With r2SCAN, we obtain for La3CoSn in P-1 a states at the Fermi level per eV per atom of its element (La 5d) of 0.74, a states at the Fermi level per eV per atom of its element (La 4f) of 0.082, a states at the Fermi level per eV per atom of its element (Co 3d) of 0.64, a states at the Fermi level per eV per atom of its element (Sn 5s) of 0.017 and a states at the Fermi level per eV per atom of its element (Sn 5p) of 0.37.
Calculations on Y5Sc4Pd4 in I4/m with r2SCAN yield a states at the Fermi level per eV per atom of its element (Y 4d) of 1.15, a states at the Fermi level per eV per atom of its element (Sc 3d) of 1.14 and a states at the Fermi level per eV per atom of its element (Pd 4d) of 0.11.
Calculations on Sr4CaB3N6 in Im-3m with r2SCAN yield a states at the Fermi level per eV per atom of its element (Sr 4d) of 0.77, a states at the Fermi level per eV per atom of its element (Ca 3d) of 1.04, a states at the Fermi level per eV per atom of its element (B 2p) of 0.31 and a states at the Fermi level per eV per atom of its element (N 2p) of 0.11.
Calculations on K2Ga2Sn in I4/mmm with r2SCAN yield a states at the Fermi level per eV per atom of its element (Ga 4s) of 0.046, a states at the Fermi level per eV per atom of its element (Ga 4p) of 0.094, a states at the Fermi level per eV per atom of its element (Sn 5s) of 0.030 and a states at the Fermi level per eV per atom of its element (Sn 5p) of 0.70.
With r2SCAN, we obtain for MnFe4Si3 in Amm2 a states at the Fermi level per eV per atom of its element (Mn 3d) of 0.45, a states at the Fermi level per eV per atom of its element (Fe 3d) of 0.90 and a states at the Fermi level per eV per atom of its element (Si 3p) of 0.14.
With r2SCAN, we obtain for SrNi3B in Imma a states at the Fermi level per eV per atom of its element (Sr 4d) of 0.19, a states at the Fermi level per eV per atom of its element (Ni 3d) of 0.42 and a states at the Fermi level per eV per atom of its element (B 2p) of 0.22.
Calculations on Zr2Ti2In3 in Cmmm with r2SCAN yield a states at the Fermi level per eV per atom of its element (Zr 4d) of 0.82, a states at the Fermi level per eV per atom of its element (Ti 3d) of 0.62, a states at the Fermi level per eV per atom of its element (In 5s) of 0.009 and a states at the Fermi level per eV per atom of its element (In 5p) of 0.14.
With r2SCAN, we obtain for ordered Hf0.5Ti0.5Fe in P4/mmm a states at the Fermi level per eV per atom of its element (Hf 5d) of 0.13, a states at the Fermi level per eV per atom of its element (Ti 3d) of 0.15 and a states at the Fermi level per eV per atom of its element (Fe 3d) of 0.14.
With r2SCAN, we obtain for InGa3Al in C2/m a states at the Fermi level per eV per atom of its element (In 5s) of 0.097, a states at the Fermi level per eV per atom of its element (In 5p) of 0.28, a states at the Fermi level per eV per atom of its element (Ga 4s) of 0.085, a states at the Fermi level per eV per atom of its element (Ga 4p) of 0.27 and a states at the Fermi level per eV per atom of its element (Al 3p) of 0.21.
With r2SCAN, we obtain for ZrNi5 in P6/mmm a states at the Fermi level per eV per atom of its element (Zr 4d) of 0.55 and a states at the Fermi level per eV per atom of its element (Ni 3d) of 0.73.
With r2SCAN, we obtain for LaCo6As4 in P-6m2 a states at the Fermi level per eV per atom of its element (La 5d) of 0.18, a states at the Fermi level per eV per atom of its element (La 4f) of 0.068, a states at the Fermi level per eV per atom of its element (Co 3d) of 0.73, a states at the Fermi level per eV per atom of its element (As 4s) of 0.035 and a states at the Fermi level per eV per atom of its element (As 4p) of 0.22.
Calculations on Ba3NiIr2O9 in P63/mmc with r2SCAN+U yield a states at the Fermi level per eV per atom of its element (Ba 5d) of 0.082, a states at the Fermi level per eV per atom of its element (Ni 3d) of 0.13, a states at the Fermi level per eV per atom of its element (Ir 5d) of 1.57 and a states at the Fermi level per eV per atom of its element (O 2p) of 0.31.
With r2SCAN, we obtain for Cu5AuAl2 in Pbam a states at the Fermi level per eV per atom of its element (Cu 3d) of 0.096, a states at the Fermi level per eV per atom of its element (Au 5d) of 0.093 and a states at the Fermi level per eV per atom of its element (Al 3p) of 0.49.
With r2SCAN, we obtain for La3RuAl3Si2 in P-62m a states at the Fermi level per eV per atom of its element (La 5d) of 0.68, a states at the Fermi level per eV per atom of its element (La 4f) of 0.051, a states at the Fermi level per eV per atom of its element (Ru 4d) of 0.66, a states at the Fermi level per eV per atom of its element (Al 3p) of 0.30 and a states at the Fermi level per eV per atom of its element (Si 3p) of 0.13.
Calculations on Pt2CuB2 in I4/mmm with r2SCAN yield a states at the Fermi level per eV per atom of its element (Pt 5d) of 0.13, a states at the Fermi level per eV per atom of its element (Cu 3d) of 0.052 and a states at the Fermi level per eV per atom of its element (B 2p) of 0.12.
Calculations on K2PaI8 in C2/m with r2SCAN+rVV10 yield a states at the Fermi level per eV per atom of its element (Pa 6d) of 0.00, a states at the Fermi level per eV per atom of its element (Pa 5f) of 1.43 and a states at the Fermi level per eV per atom of its element (I 5p) of 0.12.
Calculations on NiInHfS3 in P-1 with r2SCAN yield a states at the Fermi level per eV per atom of its element (Ni 3d) of 0.64, a states at the Fermi level per eV per atom of its element (In 5s) of 0.025, a states at the Fermi level per eV per atom of its element (In 5p) of 0.032, a states at the Fermi level per eV per atom of its element (Hf 5d) of 0.071 and a states at the Fermi level per eV per atom of its element (S 3p) of 0.10.
Calculations on Ta3VMo2 in P4/mmm with r2SCAN yield a states at the Fermi level per eV per atom of its element (Ta 5d) of 0.62, a states at the Fermi level per eV per atom of its element (V 3d) of 1.12 and a states at the Fermi level per eV per atom of its element (Mo 4d) of 0.63.
With r2SCAN, we obtain for HfGa2 in I41/amd a states at the Fermi level per eV per atom of its element (Hf 5d) of 0.49, a states at the Fermi level per eV per atom of its element (Ga 4s) of 0.048 and a states at the Fermi level per eV per atom of its element (Ga 4p) of 0.13.
Calculations on LaCu2Al5 in Immm with r2SCAN yield a states at the Fermi level per eV per atom of its element (La 5d) of 0.55, a states at the Fermi level per eV per atom of its element (La 4f) of 0.12, a states at the Fermi level per eV per atom of its element (Cu 3d) of 0.077 and a states at the Fermi level per eV per atom of its element (Al 3p) of 0.19.
Calculations on Ru3PtAl4 in R-3m with r2SCAN yield a states at the Fermi level per eV per atom of its element (Ru 4d) of 0.46, a states at the Fermi level per eV per atom of its element (Pt 5d) of 0.083 and a states at the Fermi level per eV per atom of its element (Al 3p) of 0.12.
With r2SCAN, we obtain for CrPd5S in P4/mmm a states at the Fermi level per eV per atom of its element (Cr 3d) of 1.87, a states at the Fermi level per eV per atom of its element (Pd 4d) of 0.54 and a states at the Fermi level per eV per atom of its element (S 3p) of 0.60.
With r2SCAN, we obtain for Ba2RuIrGa6 in Fm-3m a states at the Fermi level per eV per atom of its element (Ba 5d) of 0.61, a states at the Fermi level per eV per atom of its element (Ru 4d) of 0.63, a states at the Fermi level per eV per atom of its element (Ir 5d) of 0.43, a states at the Fermi level per eV per atom of its element (Ga 4s) of 0.004 and a states at the Fermi level per eV per atom of its element (Ga 4p) of 0.16.
With r2SCAN, we obtain for Sc6GaSi2 in Immm a states at the Fermi level per eV per atom of its element (Sc 3d) of 0.73, a states at the Fermi level per eV per atom of its element (Ga 4s) of 0.016, a states at the Fermi level per eV per atom of its element (Ga 4p) of 0.14 and a states at the Fermi level per eV per atom of its element (Si 3p) of 0.11.